First-principles data

CuTiO$_{5}$Se [P2$_{1}$/c] by r²SCAN+rVV10 -> density 4.58 g/cm³, cohesive energy 5.00 eV/atom